DFT (PBEsol) run on GaScYN3 in P3m1, Pb_Ga, on 1 of 4 sublattice sites finished: cell parameter a = 3.252 Å, c-axis lattice parameter = 7.851 Å, average of the 6 shortest interatomic distances from the doping site = 2.296 Å, lattice volume change on a per-atom basis = 3.334 %
DFT (PBEsol) run on SnGeSiN4 in Cm finished: cell parameter a = 10.21 Å, b lattice parameter = 5.941 Å, c-axis lattice parameter = 5.906 Å